First-principles data

At the r2SCAN+D3(BJ)-ATM level, trigonal ZrVS4 in P-3m1, trigonal shows a N(E) within ~0.2 eV of EF of 0.315 states/eV per atom, a spin polarization ratio near the Fermi energy of 91.12 %, a largest on-site spin moment of 1.199 μB and an orbital moment m_orb of the most strongly magnetic element of -0.018 μB.
At the LDA level, tetragonal NbRu3 in I4/mmm, tetragonal (uniaxial [001] strain of -2.4%) shows a N(E) within ~0.2 eV of EF of 1.098 states/eV per atom, an average vF of 4.306 10⁵ m/s, an E_strain of 7.315 meV atom⁻¹ and a stress along the uniaxial loading direction (positive for tension) of -6.425 GPa.
At the LDA level, tetragonal Ta2Mn3Al in P4/mmm, tetragonal (-2.4% equibiaxial strain in (110)) shows a N(E) within ~0.2 eV of EF of 0.948 states/eV per atom, a spin polarization ratio near the Fermi energy of -61.33 % and a largest on-site spin moment of 0.771 μB.
At the LDA (VWN) level, tetragonal PbCd4S5 in I4/mmm, tetragonal shows a N(E) within ~0.2 eV of EF of 0.089 states/eV per atom.
At the r2SCAN-L level, Ta2PdSb3 in P-4m2 (on the lattice of Hf2PdSb3) shows a N(E) within ~0.2 eV of EF of 0.744 states/eV per atom.
According to HSE, cubic TaFeCo4 in F-43m, cubic (keeping the HfFeCo4 lattice) has a N(E) within ~0.2 eV of EF of 0.323 states/eV per atom, a spin polarization ratio near the Fermi energy of 12.01 % and a largest on-site spin moment of 3.319 μB.
According to r²SCAN, orthorhombic Ni3Fe2Co2 in Imm2, orthorhombic has a N(E) within ~0.2 eV of EF of 0.760 states/eV per atom, a spin polarization ratio near the Fermi energy of -63.65 % and a largest on-site spin moment of 2.921 μB.
According to r2SCAN+rVV10, HfNbS3Te in P3m1 (remark: doubtful) has a N(E) within ~0.2 eV of EF of 0.500 states/eV per atom.
According to HSE, tetragonal Pt2NiAl3 in P-4m2, tetragonal (under 16 GPa pressure) has a N(E) within ~0.2 eV of EF of 0.334 states/eV per atom.
According to rSCAN, cubic MoGa in Pm-3m, cubic has a N(E) within ~0.2 eV of EF of 0.904 states/eV per atom and an average vF of 5.493 10⁵ m/s.
At the GGA-PBEsol level, tetragonal Mg2Ta2Sc in I4/mmm, tetragonal shows a N(E) within ~0.2 eV of EF of 0.726 states/eV per atom.
According to LDA, orthorhombic NbV5 in Cmmm, orthorhombic has a N(E) within ~0.2 eV of EF of 1.687 states/eV per atom.
At the r²SCAN level, hexagonal NbAg2 in P6/mmm, hexagonal (sheared by +3.38% between the [0001] and [1-100] axes) shows a N(E) within ~0.2 eV of EF of 0.287 states/eV per atom, an average vF of 5.171 10⁵ m/s, an E_strain of 2.305 meV atom⁻¹ and a shear stress σs of 1.284 GPa.
At the TPSS level, tetragonal MoPt4 in I4/m, tetragonal (+2.4% equibiaxial strain in (001)) shows a N(E) within ~0.2 eV of EF of 0.916 states/eV per atom.
According to MVS, monoclinic Cu4CdAl in C2/m, monoclinic (keeping the Cu4ZnAl lattice) has a N(E) within ~0.2 eV of EF of 0.252 states/eV per atom.
At the GGA-PBEsol level, MnFeRhGe in F-43m shows a N(E) within ~0.2 eV of EF of 0.647 states/eV per atom, an average vF of 1.787 10⁵ m/s, a spin polarization ratio near the Fermi energy of 88.54 %, a Voigt–Reuss–Hill shear modulus of 91.79 GPa, a Young's modulus E in the Hill approximation of 243.0 GPa and a second-order elastic constant C11 of 311.2 GPa.
According to v2-sregTM, Co2AgAl3 in P3m1 has a N(E) within ~0.2 eV of EF of 0.605 states/eV per atom, a spin polarization ratio near the Fermi energy of -48.81 % and a largest on-site spin moment of 1.898 μB.
According to vdW-DF2, cubic TiMo3 in Fm-3m, cubic (under 5 GPa pressure) has a N(E) within ~0.2 eV of EF of 0.848 states/eV per atom and an average vF of 5.459 10⁵ m/s.
According to SCAN, monoclinic VCr2 in P21/m, monoclinic has a N(E) within ~0.2 eV of EF of 0.598 states/eV per atom.
According to N12, tetragonal FePt2Zn in P4/mmm, tetragonal has a N(E) within ~0.2 eV of EF of 0.502 states/eV per atom, an average vF of 5.184 10⁵ m/s, a spin polarization ratio near the Fermi energy of -41.80 %, a largest on-site spin moment of 2.851 μB and an orbital moment m_orb of the most strongly magnetic element of 0.066 μB.
At the GGA-PBEsol level, FeCo2PtN in P4/mmm shows a N(E) within ~0.2 eV of EF of 0.851 states/eV per atom, a spin polarization ratio near the Fermi energy of -59.06 %, a Voigt–Reuss–Hill shear modulus of 121.0 GPa, a Young's modulus E in the Hill approximation of 314.3 GPa, a second-order elastic constant C11 of 464.0 GPa and a second-order elastic constant C12 of 176.3 GPa.
At the r2SCAN+D3(BJ)-ATM level, Ag2IrCl6 in R-3 shows a N(E) within ~0.2 eV of EF of 0.989 states/eV per atom.
At the r2SCAN+rVV10 level, trigonal PtNbMoS6 in P3m1, trigonal shows a N(E) within ~0.2 eV of EF of 0.349 states/eV per atom.
At the optB88-vdW level, cubic FeIr7 in Fm-3m, cubic (remark: not the ground state) shows a N(E) within ~0.2 eV of EF of 1.121 states/eV per atom, a spin polarization ratio near the Fermi energy of 23.15 % and a largest on-site spin moment of 2.558 μB.